With GGA-PBEsol, we obtain for ZrCoNiSi2 [I-4m2] (-1% uniaxial strain along [001]) a lowest optical phonon frequency at Γ (imaginary shown as negative) of 172.6 1/cm.